crystal  space group  theory  result
triclinic C20H16Br2CuN8O8  P-1, no. 2  r²SCAN+rVV10  m*_DOS (electrons) 12 mₑ; effective density of states at the conduction band edge at 300 K 1e+21 cm^-3; energy separation to the next conduction band of the same spin 0.57 eV; absolute energy difference between the majority- and minority-spin conduction band edges 0.59 eV; hole effective mass 5.5 mₑ; mdh* 5.8 mₑ
rhombohedral Br6KNa2V  R3, no. 146  r²SCAN+U+rVV10  avg. Bader charge (K) 0.84 e; avg. Bader charge (Na) 0.88 e; avg. Bader charge (V) 1.67 e; avg. Bader charge (Br) -0.71 e